{"compound": "bare W(110)", "system": "reaction [C7H18NSi]* + Hf(NMe2)4 → NMe2* + [C7H18NSi]Hf(NMe2)3* (Hf(NMe2)4 = tetrakis(dimethylamido)hafnium) at a full inhibitor layer of (diethylamino)trimethylsilane (bound by SiMe3(NEt2) → SiC7H18N* + ½ H2; 2.0 per nm²), 1.48 nm² cell", "method": "r2SCAN+rVV10", "remark": "an unconfirmed saddle", "partial charge of the reacting W atom at the transition state from Bader analysis [e]": 0.22, "partial charge of the reacting Hf atom at the transition state from Bader analysis [e]": 2.41}